Calculated properties

rutile magnesium fluoride, In_Mg / r2SCAN with HSE06 band edges (remark: this method missed its lab check) / q_max (stable charge states): 1 e / lower end of the stable charge-state range: -1 e
orthorhombic HZO (HfZrO4) in Cmmm, C_Zr / HSE06 (remark: the carriers may be the host's own; a charge may not be stable) / q_max (stable charge states): 4 e
β-silicon nitride, Zn_Si / r2SCAN with HSE06 band edges / q_max (stable charge states): 0.00 e / lower end of the stable charge-state range: -2 e
wurtzite cadmium sulphide, C_Cd / r2SCAN+rVV10 with HSE06 band edges (remark: a further charge may be stable) / q_max (stable charge states): 2 e / lower end of the stable charge-state range: 0.00 e